Calculated properties

Calculations on a C atom (bonded to 2 H, O and C) of intact adsorbed EtOH on HfO2(001) (monoclinic, hydroxylated, bridging OH at 7.6 nm⁻²) (at a coverage of 0.95/nm²) with r2SCAN ΔSCF on r2SCAN+rVV10 geometries (remark: not checked against measurements) yield a shift in C 1s binding energy relative to C bonded to 2 H, O and C in gas-phase ethanol of -0.22 eV, an initial-state part of the C 1s shift (relative to C bonded to 2 H, O and C in gaseous EtOH) of 1.04 eV and a final-state (screening) part of the C 1s shift (relative to C bonded to 2 H, O and C in gaseous EtOH) of -1.26 eV.
Calculations on a C atom (in C4H13N2OSi; bonded to 3 H and N; one of 4 alike) of the adsorbed product of the step O-SiH(NMe2)2* + H2O2 → O-Si(NMe2)2(OH)* + H2O (earlier: SiH(NMe2)3 binds at O-H and loses NMe2 as HNMe2) on α-cristobalite SiO2(101) with 4.9 single silanols per nm² (coverage 0.61 per nm²) with PBEsol ΔSCF on r2SCAN+rVV10 geometries (remark: not checked against measurements; the product may have lower forms) yield a ΔEB(C 1s) relative to gas-phase 3DMAS (C bound to 3 H and N) of 0.19 eV.